When the germanium (110) surface, fully hydrogen-terminated with one H per top Ge atom, after adsorbing 0.7 HCl per nm² (1.36 nm² cell) is calculated with r2SCAN+rVV10 (remark: a rebuilt layer, which a real surface needn't reach; from a provisional projection), the mean Cl-Ge ICOHP for added Cl bonded to 1 Ge is -5.71 eV and the mean chlorine–germanium bond order (ICOBI) for added chlorine bound to 1 Ge is 0.81.